DFT results

Calculations on a Sb substitutional on S (site 1 of 2) in a sheet of TiS₂I₂ (1 in every 12 substituted) with r2SCAN (remark: doubtful) yield an electron affinity of 4.97 eV.